First-principles data

LAK gives a Cl atom occupying a Se lattice site (next to 3 Pd) in PtPd2Te4Se2 (Cm) (1 in 6) (remark: doubtful: it includes the strain energy of another functional's geometry) an energy of substitution of -0.98 eV.